r2SCAN+rVV10 run on MnAuAg intermetallic (I4mm), (110)-oriented surface, 4.7-Å-thick slab finished: density of states within about 0.2 eV of the Fermi level = 0.490 states/eV per atom, spin polarisation near the Fermi level = -32.21 %, largest spin moment on one atom = 4.399 μB
r2SCAN run on Mg3Y3Pt2Al intermetallic (P-62m), (10-10)-oriented surface, 19.3-Å-thick slab finished: work function = 3.19 eV
PBEsol run on chalcopyrite ZnSiP2 (I-42d), Hg substituting for Zn, 1 in 10 finished: substitution energy = 0.94 eV
MACE-MPA-0 (machine-learned potential) run on ThCuAsO (P4/nmm) finished: energy of formation = -2.00 eV per atom